{"formula": "gaseous FCN", "case": "name: cyanogen fluoride", "xc": "B2GP-PLYP-D3(BJ)//ωB97X-D3(BJ)", "vertical ionization potential [eV]": 13.64, "adiabatic ionisation energy [eV]": 13.24, "electron affinity (adiabatic) [eV]": 0.32}
{"formula": "gaseous MoCpH(CO)2", "case": "name: dicarbonyl(cyclopentadienyl)hydridomolybdenum", "xc": "r2SCAN-D4//ωB97X-D3(BJ)", "remark": "not checked against measurements; a ground state's spin is unsure", "vertical ionization potential [eV]": 7.51, "adiabatic ionisation energy [eV]": 7.28, "E(neutral) − E(anion) with both at the neutral equilibrium geometry [eV]": 1.47, "electron affinity (adiabatic) [eV]": 1.94}
{"formula": "gaseous Bi(SiH3)", "case": "name: (silyl)bismuth", "xc": "CCSD(T)//ωB97X-D3(BJ)", "remark": "not checked against measurements", "vertical ionization potential [eV]": 7.74, "adiabatic ionisation energy [eV]": 7.57, "E(neutral) − E(anion) with both at the neutral equilibrium geometry [eV]": 1.49, "electron affinity (adiabatic) [eV]": 1.57, "VDE (anion) [eV]": 1.64}
{"formula": "gaseous PO2H", "case": "name: hydridodioxophosphorus", "xc": "ωB97M-V//ωB97X-D3(BJ)", "remark": "not checked against measurements", "vertical ionization potential [eV]": 12.82, "adiabatic ionisation energy [eV]": 12.31, "electron affinity (adiabatic) [eV]": 1.18, "VDE (anion) [eV]": 2.22}
{"formula": "gaseous SiF3", "case": "name: silicon trifluoride", "xc": "PBE0-D3(BJ)//ωB97X-D3(BJ)", "remark": "not checked against measurements", "vertical ionization potential [eV]": 10.78, "E(neutral) − E(anion) with both at the neutral equilibrium geometry [eV]": 1.55, "VDE (anion) [eV]": 3.07}
{"formula": "gaseous GeI2", "case": "name: diiodogermylene", "xc": "r2SCAN-D4//ωB97X-D3(BJ)", "remark": "this method's mean absolute error is over its lab check's limit", "vertical ionization potential [eV]": 8.82}
{"formula": "gaseous Zr(OEt)", "case": "name: ethoxozirconium", "xc": "r2SCAN-D4//ωB97X-D3(BJ)", "remark": "not checked against measurements", "vertical ionization potential [eV]": 5.71, "adiabatic ionisation energy [eV]": 5.67, "E(neutral) − E(anion) with both at the neutral equilibrium geometry [eV]": 0.40, "electron affinity (adiabatic) [eV]": 0.51, "VDE (anion) [eV]": 0.60}
{"formula": "gaseous MoCp2(NH2)", "case": "name: amidobis(cyclopentadienyl)molybdenum", "xc": "B2GP-PLYP-D3(BJ)//ωB97X-D3(BJ)", "remark": "not checked against measurements", "vertical ionization potential [eV]": 5.07, "adiabatic ionisation energy [eV]": 4.99, "electron affinity (adiabatic) [eV]": 0.72, "VDE (anion) [eV]": 1.05}
{"formula": "gaseous AlMe(OH)", "case": "name: hydroxo(methyl)aluminium", "xc": "ωB97M-V//ωB97X-D3(BJ)", "remark": "not checked against measurements", "vertical ionization potential [eV]": 7.32, "adiabatic ionisation energy [eV]": 6.45, "E(neutral) − E(anion) with both at the neutral equilibrium geometry [eV]": 0.84, "electron affinity (adiabatic) [eV]": 1.10, "VDE (anion) [eV]": 1.31}
{"formula": "gaseous Cu(PF3)", "case": "name: (trifluorophosphine)copper", "xc": "CCSD(T)//ωB97X-D3(BJ)", "remark": "not checked against measurements", "vertical ionization potential [eV]": 6.55, "adiabatic ionisation energy [eV]": 6.38, "E(neutral) − E(anion) with both at the neutral equilibrium geometry [eV]": 0.62, "electron affinity (adiabatic) [eV]": 1.41, "VDE (anion) [eV]": 1.85}
{"formula": "gaseous CFCl3", "case": "name: trichlorofluoromethane", "xc": "PBE0-D3(BJ)//ωB97X-D3(BJ)", "vertical ionization potential [eV]": 11.33}
{"formula": "gaseous Mo(iPrCp)2", "case": "name: bis(isopropylcyclopentadienyl)molybdenum", "xc": "B2GP-PLYP-D3(BJ)//ωB97X-D3(BJ)", "vertical ionization potential [eV]": 5.78}